Computed values

intermediate in the aqueous cleavage of the Al-Sb bond of Al(OH)2(H2O)-SbH2 (a cluster model of AlSb) by water, 3 further explicit waters, in pure water, hydrolysis; at this point: with the bond broken and no new group other than water on the metal | B3LYP-D4/C-PCM | Al–Sb distance to the leaving group: 4.166 Å
the second transition state in the aqueous cleavage of the Al-Sb bond of Al(OH)2(H2O)-SbH2 (a cluster model of AlSb) by HBr, 3 further explicit waters, etchant at 1 mol/L, its parts already together, a path on which the metal first binds the new group; at this point: Al-Sb breaks | B3LYP-D4/C-PCM | Al–Sb distance to the leaving group: 3.568 Å | magnitude of the unstable-mode frequency: 120 1/cm
TS1 for Al–Sb bond cleavage in Al(OH)2(H2O)-SbH2 (AlSb cluster model) by aqueous OH⁻, 3 further explicit waters, etchant at 1 mol/L, hydrolysis; at this point: Al-Sb breaks | B3LYP-D4/C-PCM | Al–Sb distance to the leaving group: 3.574 Å | magnitude of the unstable-mode frequency: 36 1/cm
the second transition state in the aqueous cleavage of the Al-Sb bond of Al(OH)2(H2O)-SbH2 (a cluster model of AlSb) by HCl, 3 further explicit waters, etchant at 1 mol/L, its parts already together, a path on which the metal first binds the new group; at this point: Al-Sb breaks | B3LYP-D4/C-PCM | Al–Sb distance to the leaving group: 3.653 Å | magnitude of the unstable-mode frequency: 84 1/cm